Computed values

We ran r2SCAN+rVV10 on L10 PtFe (P4/mmm) (+0.8% biaxial strain in the (001) plane) (remark: not the ground state) and found that its theoretical band gap is 0.0 eV. When tetragonal LiSbO₂ (P4/nmm) is calculated with DD-PBE0, the theoretical band gap is 1.4 eV.